Simulation summary

According to DFT (r2SCAN), PtPdMg4La2 (Amm2, orthorhombic) has an elastic constant (C44) of 23.1 GPa, an elastic constant (C55) of 32.7 GPa and an elastic constant (C66) of 47.3 GPa.
According to DFT (r2SCAN), InAuNi (Imma, orthorhombic) has an elastic constant (C44) of 74.4 GPa, an elastic constant (C55) of 45.8 GPa and an elastic constant (C66) of 60.3 GPa.
At the DFT (r2SCAN) level, AlRu3Y2 (P63/mmc, hexagonal) shows an elastic constant (C11) of 224 GPa, an elastic constant (C12) of 128 GPa, an elastic constant (C13) of 89.0 GPa, an elastic constant (C33) of 217 GPa and an elastic constant (C44) of 31.1 GPa.
At the DFT (r2SCAN) level, Zr6N5 (C2/m) shows an elastic constant (C46) of 12.9 GPa.
At the DFT (r2SCAN) level, Pt5SrSi2 (Immm, orthorhombic) shows an elastic constant (C44) of 52.5 GPa, an elastic constant (C55) of 104 GPa and an elastic constant (C66) of 69.9 GPa.
At the r2SCAN+rVV10 level, ordered Hg0.5Zn0.5Se (R3m, rhombohedral) shows an elastic constant (C11) of 84.5 GPa, an elastic constant (C12) of 43.2 GPa, an elastic constant (C13) of 42.9 GPa, an elastic constant (C33) of 104 GPa, an elastic constant (C44) of 16.7 GPa and an elastic constant (C14) of -7.5 GPa.
At the DFT (r2SCAN) level, Zn2Pt4TiMg (P4/mmm, tetragonal) (remark: elastically unstable) shows an elastic constant (C11) of 300 GPa, an elastic constant (C12) of 100 GPa, an elastic constant (C13) of 129 GPa, an elastic constant (C33) of 327 GPa, an elastic constant (C44) of 82.0 GPa and an elastic constant (C66) of -9.8 GPa.
At the DFT (r2SCAN) level, MnSrPF (P4/nmm, tetragonal) shows an elastic constant (C11) of 134 GPa, an elastic constant (C12) of 21.7 GPa, an elastic constant (C13) of 40.6 GPa, an elastic constant (C33) of 93.0 GPa, an elastic constant (C44) of 39.8 GPa and an elastic constant (C66) of 39.4 GPa.
At the r2SCAN+rVV10 level, Ca2YAgSe4 (P2/m) shows an elastic constant (C44) of 30.8 GPa, an elastic constant (C55) of 33.6 GPa, an elastic constant (C66) of 34.0 GPa, an elastic constant (C15) of -9.9 GPa, an elastic constant (C25) of 6.1 GPa and an elastic constant (C35) of 0.3 GPa.
According to DFT (r2SCAN), Sr2SiS4 (P21/m) has an elastic constant (C11) of 70.4 GPa, an elastic constant (C12) of 19.8 GPa, an elastic constant (C13) of 30.9 GPa, an elastic constant (C22) of 64.7 GPa, an elastic constant (C23) of 20.1 GPa and an elastic constant (C33) of 71.9 GPa.
At the DFT (r2SCAN) level, Ga4Zn2La3 (C2/m, monoclinic) shows an elastic constant (C46) of -3.7 GPa.
According to DFT (r2SCAN), Al4PtNi3 (R3, rhombohedral) has an elastic constant (C15) of -0.6 GPa.